Formula & Symmetry & Case & Theory & Remark & Result \\
\hline
Hf1 Se2 Te2 Ti1 & P2/m & -1% strain applied along the [010] axis & HSE06+D3(BJ) & - & electronic density of states near the Fermi level (within about 0.2 eV) 0.160 states/eV per atom; strain energy 0.894 meV atom⁻¹; σ (uniaxial, tension positive) -1.000 GPa \\
delafossite ScCuO2 & R-3m & +1% biaxial strain in the (11-20) plane & HSE06 & - & strain perpendicular to the (11-20) plane -0.706 % \\
Ge2 Hf1 Ta1 V2 & P4mm & - & HSE06 & doubtful: it includes the strain energy of another functional's geometry & heat of formation -0.65 eV atom⁻¹ \\
Al1 Ga1 P2 & R3m & - & MS2 & - & heat of formation -0.59 eV atom⁻¹ \\
Mg5 Se3 Te2 & Imm2 & - & r2SCAN & - & unit-cell edge length a 4.351 Å; cell length b 21.89 Å; length of lattice vector c 6.104 Å; theoretical density 3.506 g/cc; mean nearest-neighbor separation 2.618 Å; average distance between Se and its 4 nearest neighbours 2.596 Å \\
Ga2 Hf1 Mg1 O6 & R3 & -2.4% strain applied along the [11-20] axis & PBEsol & - & low-frequency dielectric constant 15.6 \\
barium thioaluminate & Ama2 & - & MACE-MPA-0 (machine-learned potential) & without LO-TO splitting & highest phonon wavenumber at q = 0 (without LO–TO splitting) 463 cm-1 \\
VPt & P4/mmm & - & optB86b-vdW & - & electronic density of states near the Fermi level (within about 0.2 eV) 0.715 states/eV per atom; mean Fermi velocity ⟨v_F⟩ 4.425 10⁵ m/s \\